At the HISS level, silicon substituting for aluminum adjacent to interstitial hydrogen in α-aluminum(III) oxide (net spin 0 μB at charge +2 and 1 μB at charge +1) (remark: it has rearranged away from the named sites; one charge is never the lowest (negative U); the pair isn't bound at some charges; such values missed their lab check) shows a relaxation energy in charge state +2, from the equilibrium geometry of charge state +1 of 4.76 eV.
According to HISS, Zr on Si's site next to a vacancy of O in α-quartz SiO2 in P3221 (net spin 0 μB at charge +2 and 1 μB at charge +1, in a metastable form at charge +1) (remark: it has rearranged away from the named sites; one charge is never the lowest (negative U); an unsure charge correction; such values missed their lab check) has a relaxation energy in charge state +2, from the equilibrium geometry of charge state +1 of 1.34 eV and a relaxation energy in charge state +1, from the equilibrium geometry of charge state +2 of 1.98 eV.
According to HSE06, a vacancy of Hf next to interstitial H in monoclinic HfO2 in P21/c (net spin 0 μB at charge +1 and 1 μB at charge 0, in a metastable form at charge 0) (remark: a lower electronic state was found; such values missed their lab check) has a relaxation energy in charge state +1, from the equilibrium geometry of charge state 0 of 2.27 eV and a relaxation energy in charge state 0, from the equilibrium geometry of charge state +1 of 4.02 eV.
According to r2SCAN, iridium substituting for silicon in 3C-carborundum (net spin 0 μB at charge +1 and 1 μB at charge 0) (remark: such values missed their lab check) has a relaxation energy in charge state +1, from the equilibrium geometry of charge state 0 of 0.26 eV, an electron–phonon coupling strength (Huang–Rhys factor) in charge state +1, from the geometry of charge state 0 of 3.6, an effective phonon energy ħΩ in charge state +1, along the +1/0 configuration coordinate of 60 meV, a relaxation energy in charge state 0, from the equilibrium geometry of charge state +1 of 0.24 eV, an electron–phonon coupling strength (Huang–Rhys factor) in charge state 0, from the geometry of charge state +1 of 3.3 and an effective phonon energy ħΩ in charge state 0, along the +1/0 configuration coordinate of 59 meV.